[ωB97X-D3(BJ)] gaseous Sb(SiH3)3⁻, doublet, anion of: tris(silyl)antimony: center-to-ligand d_min(Sb–Si) = 2.498 Å, longest Sb(center)–Si(ligand) distance = 3.032 Å, smallest ∠(Si–Sb–Si) = 78 deg, largest Si–Sb–Si bond angle = 88 deg